First-principles data

Calculations on Sc on Si's site in Si2CN4 in Aea2 with DD-RSH-CAM yield a shortest Sc–N separation, defect charge -2 of 2.10 Å and a magnitude of the Sc displacement from its lattice site for defect charge -2 of 0.50 Å.